{"compound": "Ga2Fe2S5", "space_group": "P-3m1", "system": "2D slab, 1 ML", "method": "r²SCAN+rVV10", "remark": "not the ground state", "ionisation energy [eV]": 4.3}